Calculated properties

## La3Pt7Si4 (space group C2/m)
r2SCAN results
orbital-resolved DOS at E_F for La 5d (eV⁻¹ per La atom): 0.35
orbital-resolved DOS at E_F for La 4f (eV⁻¹ per La atom): 0.046
orbital-resolved DOS at E_F for Pt 5d (eV⁻¹ per Pt atom): 0.22
orbital-resolved DOS at E_F for Si 3p (eV⁻¹ per Si atom): 0.27

## Rh2MnGa (space group P4/mmm)
r2SCAN results
bulk resistivity times mean free path along the axis where the product is largest: 27.1 ×10⁻¹⁶ Ω m²

## BaGe2S5 (space group Fd-3m, no. 227)
r2SCAN+rVV10 results
K/μ: 2.11
longitudinal elastic wave velocity (v_l): 3.96 km/s
S-wave velocity V_S: 2.13 km/s
average acoustic velocity: 2.38 km/s
T_Debye: 239 K
κ_L,min: 0.52 W/mK

## C14H18Cl4MoN2 (space group C2/m, no. 12)
r2SCAN+rVV10 results
bulk modulus K: 14 GPa

## C12H12Br4O2 (space group C2/c, no. 15)
r2SCAN+rVV10 results
conduction-band effective mass: 9.30 m_0

## LiY3S4 (space group Pm-3m, no. 221)
r2SCAN results
N(E_F): 0.21 per eV per atom

## La2PtGa5 (space group Cmcm, no. 63)
r2SCAN results
average volume per atom: 21.5 A^3/atom

## V2Mn4Al3C3 (space group C2/c, no. 15)
r2SCAN results
heat of formation: -0.30 eV/atom